CdMgSeTe [R3m, rhombohedral] / strained cells' levels (r2SCAN, without spin-orbit coupling) / hole deformation potential 2.6 eV
Mg2O12Zr5(112) slab [P-1, triclinic] / r2SCAN+rVV10 / IP 6.96 eV